1. Ca (single atom) / free-standing pristine 1L GaSe, at the transition state for crossing the sheet: r2SCAN+rVV10 sheet distortion energy (E_dist) 3.42 eV
2. Ge(100)-(2×1):H with one H per dimer atom, (dimethylamino)trimethylsilane adsorbed, A = 1.28 nm², P = 10 Pa: transition-state theory on rev-vdW-DF2//r2SCAN+rVV10 (remark: not checked against measurements) log₁₀ of the equilibrium fractional surface coverage of the undissociated molecule at 250 °C, reactions excluded -9.3
3. nickel silicide (NiSi2) in Fm-3m, point defect Pt_i: PBEsol + defect scattering theory (remark: not checked against measurements; the real crystal may never be dilute in its defects) residual resistivity per atomic percent in the dilute limit 23.1 μΩ cm per at.%
4. the gas-phase dissociation SiFClBrI⁻ → SiFClBr⁻ + I: ωB97M-V//ωB97X-D3(BJ) (remark: not checked against measurements) dissociation energy D_0 1.37 eV
5. all-amorphous Al2O3-on-InGaZnO4 stack, C on O's site with added H (charge +4; spin moment 1 μB; 0.4 Å into the amorphous InGaZnO4 from the interface; nearest its centre are C at 0.5 Å, H at 0.5 Å and O at 1.6 Å) in a stack: PBEsol on HSE06 geometries (remark: atoms' shifts narrowly missed their lab check; one small model of the interface; includes a wider rearrangement of the stack; atoms move off their sites; a lower structure may be missing) defect-induced O 1s core-level binding-energy shift without final-state effects, for an individual atom 3.2 Å from the defect centre 0.53 eV, defect-induced Al 2p core-level binding-energy shift without final-state effects, for an individual atom 3.5 Å from the defect centre 1.55 eV, defect-induced Ga 2p core-level binding-energy shift without final-state effects, for an individual atom 3.5 Å from the defect centre 0.64 eV, defect-induced Al 2p core-level binding-energy shift without final-state effects, for an individual atom 3.6 Å from the defect centre 0.45 eV, defect-induced O 1s core-level binding-energy shift without final-state effects, for an individual atom 3.6 Å from the defect centre 0.42 eV
6. the aqueous cleavage of the Si-O bond of Si(NH2)(OH)2-OSiH3 (a cluster model of silicon oxynitride) by HF, 3 further explicit waters, etchant at 1 mol/L, associative path: r2SCAN-D4/SMD//B3LYP-D4 (remark: this method missed its lab check; probably overstates the barrier, as another protonated group would leave first) ΔG‡ at 25 °C (maximum rise in G from the reactants or any prior minimum) 63.4 kJ/mol, log10(k_Eyring/s⁻¹) per bond at 25 °C with 1 mol/L etchant 1.7
7. the fourth transition state in the aqueous cleavage of the Zr-O bond of Zr(OH)3-OZr(OH)3 (a cluster model of ZrO2) by HO2⁻ (keeping its O-O bond), 3 further explicit waters, etchant at 1 mol/L, a path on which the metal first binds the new group; at this point: 2 H transfers: ωB97M-V/SMD//B3LYP-D4 Zr-O WBO (bond to leaving group) 0.60, IAO partial charge of the central Zr 1.73 e, partial charge on the leaving oxygen from intrinsic atomic orbital analysis -0.85 e
8. added Na atom in a-InGaZnO4, +1 charge state, average over supercells: r2SCAN (remark: not checked against measurements; a learned potential made the glass) diffusion barrier for 10 Å of travel starting at the global-minimum site 2.02 eV
9. 4H-SiC(0001) with bilayer-height steps and H termination away from the reaction site, reaction SiH3* + H* → SiH2* + H2(g) (elimination from an adsorbed fragment; the group's H leaves with the other site's H, and its Si atom bonds to that site) at two neighbouring atoms of a step's edge (C-SiH3 and C-H), periodic surface cell, 2.62 nm²: rev-vdW-DF2//r2SCAN+rVV10 (remark: not checked against measurements) activation barrier from the start of the path 3.29 eV, Ea,rev (from adsorbed products) 1.05 eV
10. single gas-phase pair of neutral Cr and Hf atoms, lowest-energy state found, classical scattering from the repulsive branch, as a function of c.m. collision energy: scalar-relativistic r2SCAN (remark: not checked against measurements) transport cross section at 100 eV 3.82 Å², transport cross section at 300 eV 2.52 Å², transport cross section at 1000 eV 1.48 Å², transport cross section at 3000 eV 0.807 Å²
11. OH/H-terminated Si(100)-(2×1) (one of each per dimer, all OH on the same side of the dimer row), band of the bend of SiH bonded to three Si (4 modes per cell) at the reacting site before the step O-H* + MoO2Cl2 → O-MoO2Cl* + HCl, supercell cross-section 1.2 nm²: PBEsol (remark: not checked against measurements; rough, from few k-points) infrared intensity per cell, sum of the two in-plane polarizations 1100 km/mol
12. non-crystalline In-Ga oxide of metal composition In:Ga = 1:2, In atom (neighbours O at 2.04, 2.09, 2.17, 2.17 and 2.25 Å; nearest metal Ga at 3.14 Å; 4.07 Å from the defect) at interstitial H (charge 0; as H on metal; nearest metals Ga at 2.0 Å, Ga at 2.7 Å, Ga at 2.8 Å, Ga at 3.0 Å and Ga at 3.1 Å): HSE06 on r2SCAN geometries (remark: a learned potential made the glass; this form is never the stable one in HSE06) s-like net spin within the atom's PAW radius 0.002 electrons, p-orbital spin population in the atom's PAW sphere 0.001 electrons, l = 2 spin population in the atom's PAW augmentation sphere 0.001 electrons
13. P4mm BaTiO3(001) slab between two RuO2-terminated SrRuO3(001) electrodes held at the same potential, 17 cation planes thick, ending in BaO, cubic perovskite SrRuO3 strained to fit the film, abrupt single-domain model, with Sr in place of all the outermost cations at its top interface, polarized toward the top interface: RPBE on r2SCAN+rVV10 geometries (remark: not checked against measurements; sensitive to spin; a band edge may be pinned at the Fermi level) Ez in the film (+z along the out-of-plane polarization) -2.1 MV/cm
14. rutile SnO2 in P42/mnm, interstitial Pt: r2SCAN with HSE06 band edges (remark: a further charge may be stable; a lower state may be missing) most positive stable charge state 4 e, q_min (lowest stable charge state) 0.00 e
15. cubic InP in F-43m, point defect Sn_In, defect charge of +1: r2SCAN radial distance R of the 4 nearest P atoms from Sn 2.54 angstrom, force constant k of the Sn–P stretch (4 nearest P atoms) 5.9 eV/Å²
16. fluorine interstitial defect in a-Ga-Zn-O, Ga/Zn = 5/1, fluoride site in the -1 state, F bound to 2 Ga (1.93, 1.93 Å), EF at the CB edge, ref. ½F2: r2SCAN (remark: a learned potential made the glass; not checked against measurements; one site in one model) defect formation energy E^f[X^q] for q = -1 -3.38 eV
17. a shorted capacitor of tetragonal (P4mm) PbTiO3 (001) between Ir-ended IrAl(001) electrodes, 17 cation planes thick, ending in TiO2, CsCl-type IrAl strained to fit the film, abrupt single-domain model, planes counted from the interface that the polarization points away from: r2SCAN+rVV10 (remark: not checked against measurements; the electrode is strained by up to 8.3%) out-of-plane component of the cation–anion relative polar displacement for cation layer 13 0.29 angstrom, out-of-plane component of the cation–anion relative polar displacement for cation layer 14 0.37 angstrom, out-of-plane component of the cation–anion relative polar displacement for cation layer 15 0.28 angstrom, out-of-plane component of the cation–anion relative polar displacement for cation layer 16 0.32 angstrom, out-of-plane component of the cation–anion relative polar displacement for cation layer 17 0.31 angstrom
18. bare Ru(0001) versus methylated amorphous SiO2 (a model of SiOCH), with 2.8 Si-CH3 and 1.4 OH per nm², initial uptake of bis(ethylcyclopentadienyl)ruthenium after the inhibitor benzotriazole (100 Pa; a layer with a one-molecule gap in each cell wherever it stays), precursor partial pressure 10 Pa: transition-state theory on r2SCAN+rVV10 (no better than guessing on published processes) (remark: this method missed its lab check on sticking probabilities; first steps on ideal surfaces, not a film's selectivity; one patch of a glass that a learned potential made; the slab may have a lower form; this approach missed its lab check on selectivity; uptake on Ru(0001) may be too high; uptake on SiOCH may be too high) log10 of the relative uptake rate on Ru(0001) versus SiOCH at 250 °C 18.6, log10 of the relative uptake rate on Ru(0001) versus SiOCH at 350 °C 15.6
19. Nb-Al compound NbAl3 in I4/mmm, oxygen trapped by the niobium vacancy, O at a site neighboring 4 Al: r2SCAN+rVV10 on rescaled r2SCAN geometries (remark: not checked against measurements) interstitial O–vacancy binding energy without zero-point correction (positive = attractive) 1.97 eV, trapping energy of interstitial oxygen at the vacancy (positive if trapping is favourable, including r2SCAN zero-point energy) 1.97 eV
20. gaseous GeH2(AsH3), name: (arsine)dihydridogermanium: ωB97M-V//ωB97X-D3(BJ) Ge 4p character of the added electron's orbital after structural rearrangement of the anion 51 %, As 4p character of the added electron's orbital after structural rearrangement of the anion 34 %, H 1s character of the added electron's orbital after structural rearrangement of the anion 8 %, Ge 4s character of the added electron's orbital after structural rearrangement of the anion 4 %, RMS orbital radius r_rms of the additional electron in the rearranged negative ion 2.7 angstrom
21. an intermediate of the gas-phase insertion ZrCl4 + SiF2 → Zr(SiClF2)Cl3, singlet, with both the old and the new bonds: ωB97X-D3(BJ) entropy change from the isolated reactants at 298 K and 1 bar -164.1 J/(mol K), Zr–F bond length (additional bond between the reactants) 2.29 angstrom, Zr-F Mayer bond order (extra bond between the reactants) 0.26, total Hirshfeld charge of the reactant 1 fragment -0.02 e
22. amorphous InGaZnO4, O atom (bonded to 1 In, 1 Ga and 2 Zn; 3.97 Å from the defect) at an O vacancy holding two H (charge 0; as two H on metals; the missing O was bonded to 2 In and 1 Zn; nearest metals In at 2.0 Å, In at 2.4 Å, Zn at 3.2 Å, Ga at 3.3 Å and Ga at 3.6 Å): LAK on r2SCAN geometries (remark: such values missed their lab check; a learned potential made the glass) C_Q(¹⁷O) 2.55 MHz
23. AuSn in P63/mmc, slip by 1/3[11-20] on (0001), between atomic planes 1.40 Å apart: RPBE on r2SCAN geometries (remark: not checked against measurements) unstable stacking fault energy γ_usf with relaxation only normal to the slip plane 434 mJ/m²
24. MnP-type NiSi in Pnma: RPBE//rev-vdW-DF2 (remark: not checked against measurements) Gibbs formation energy at 200 °C, harmonic phonons -0.470 eV/atom, Gibbs formation energy at 300 °C, harmonic phonons -0.470 eV/atom, Gibbs formation energy at 400 °C, harmonic phonons -0.471 eV/atom
25. gas-phase dissociative ionization e⁻ + Ru(CO)3(py) → Ru(CO)2(py)⁺ + CO + 2 e⁻, py: pyridine: r2SCAN-D4//ωB97X-D3(BJ) (remark: not checked against measurements) thermochemical threshold Eth(0 K) 8.31 eV
26. excess hydrogen atom in a-W2N, one structural model, energetically preferred site, distances to N: 1.02, 2.17, 2.42 Å: r2SCAN (remark: a learned potential made the glass) Bader charge on H 0.45 e, approximate partial volume of H 0.9 Å3, displacement of the most displaced host atom (N) 0.96 angstrom
27. amorphous SiO2 with 4.1 OH per nm², reaction O-[C3H9Si]* + AlMe2(OiPr) → O-AlMe(OiPr)* + [C3H9Si]Me (AlMe2(OiPr) = isopropoxodimethylaluminium) at a full inhibitor layer of (dimethylamino)trimethylsilane (bound by SiMe3(NMe2) + H* → SiC3H9* + C2H7N; 2.8 per nm²), less one molecule per cell,, 1.45 nm² cell, gas at 10 Pa: transition-state theory on ωB97M-V//r2SCAN+rVV10 (remark: not checked against measurements; one patch of a glass that a learned potential made; the slab has a lower form; with estimated vibrations) log10 of the site-normalized net reaction rate in s⁻¹ at 150 °C, with competing channels neglected -8.7, log10 of the site-normalized net reaction rate in s⁻¹ at 250 °C, with competing channels neglected -7.6, log10 of the site-normalized net reaction rate in s⁻¹ at 350 °C, with competing channels neglected -6.8
28. elementary step Ti(NH3)F4* → TiF4* + NH3* on TiN(100) with mixed N/Ti termination: harmonic transition-state theory on RPBE//rev-vdW-DF2 (remark: a lower minimum than the products' lies just after the saddle) 300 °C reverse rate constant per site at unit coverages, log10(k/s⁻¹) 6.6
29. Li-Hg compound LiHg3 in P63/mmc, DFT-r2SCAN optimised crystal structure: LAK + Boltzmann transport with a constant mean free path (remark: the same calculation in r2SCAN missed its lab check) low-field Hall coefficient R0 for H ∥ a at T = 295 K -1.62 ×10⁻¹⁰ m³/C, low-field ordinary Hall coefficient RH at 295 K for B ∥ c -2.07 ×10⁻¹⁰ m³/C, directionally averaged low-field Hall coefficient R0 at T = 295 K -1.77 ×10⁻¹⁰ m³/C
30. bare Ru(0001), reaction SiH2(NEt2)2 → SiH(NEt2)2* + H* (SiH2(NEt2)2 = bis(diethylamino)silane) at a full inhibitor layer of (dimethylamino)trimethylsilane (bound by SiMe3(NMe2) → SiC5H14N* + ½ H2; 1.9 per nm²), 1.57 nm² cell: r2SCAN+rVV10 (remark: not checked against measurements; the inhibitors move aside, over an unknown barrier) reaction energy before product desorption, relative to the separated reactants -1.85 eV
31. amorphous In-Ga-Zn oxide (In:Ga:Zn = 1:1:2), Zn atom (bonded to 4 O at 1.96 to 2.04 Å), defect-free, quenched sample 1: r2SCAN (remark: such values missed their lab check; a learned potential made the glass) nuclear quadrupole coupling constant C_Q of ⁶⁷Zn 9.5 MHz, quadrupolar asymmetry 0.52
32. baddeleyite-type HfO2, point defect N_i, charge +3, C1 symmetry, local vibrational mode: the highest of 3, mainly a stretch of O-N: HSE06 at r2SCAN's lattice (remark: its lab check passed, but had no case like this) harmonic wavenumber 1408 1/cm